Computed values

Q: What does HSEsol give for K5Na3S4 in Pm?
A: The theoretical band gap is 3.5 eV.

Q: What does r2SCAN+rVV10 give for CuAgC6I2 in R3m?
A: The net magnetic moment is 0.0 μB/atom.

Task: estimate the PBE result for LaPtSb in P63mc.
Answer: density 9.04 g/cm³, cohesive energy 5.24 eV/atom and states at Fermi level 0.40 per eV per atom

Q: What does HSE06 give for Li6SrON2 in R-3m?
A: The theoretical least direct gap is 3.32 eV.

Task: estimate the PBEsol against the same mixture result for GeSiO4 in R3 (compare: mixture).
Answer: energy in PBEsol above the mixture of its competing phases 62 meV per atom

Q: What does r2SCAN+D3 give for NBr3Cl2 in R3m?
A: The theoretical least direct gap is 1.69 eV.

Q: What does r2SCAN+U give for Li2FeO3 in P21/c?
A: The net magnetic moment is 0.0 μB/atom.

Task: estimate the r²SCAN result for NaLaCuTe4 in P4/nmm.
Answer: net magnetic moment 0.0 μB/atom

Task: estimate the r2SCAN+rVV10 result for NpPtSn in F-43m.
Answer: largest atomic moment 3.48 μB, magnetisation 0.00 T, size of the spin polarisation at Fermi level 0.0 % and lead of parallel spins over the best other order -80.7 meV per magnetic atom

Q: What does r2SCAN+U give for Cr3VO6 in R3?
A: The largest atomic moment is 2.41 μB, the magnetisation is 0.12 T and the lead of parallel spins over the best other order is -31 meV per magnetic atom.

Q: What does r2SCAN+U give for CdNi4Mn7F24 in P2?
A: The formation energy is -2.7 eV/atom.

Task: estimate the r²SCAN result for LaMg2Ni7B2 in R-3m.
Answer: formation energy -0.3 eV/atom

Q: What does HSE06 give for BaFe2Se4 in I4/m?
A: The formation energy is -1.0 eV/atom.

Task: estimate the r2SCAN+rVV10 result for Ba2MgCl6 in P21/c.
Answer: density 3.44 g/cm³ and cohesive energy 4.33 eV/atom

Q: What does r²SCAN give for Ca5Pb3 in P63/mcm?
A: The formation energy is -0.7 eV/atom.

Task: estimate the r²SCAN result for Sr2NiO3Cl in P4/nmm.
Answer: formation energy -2.3 eV/atom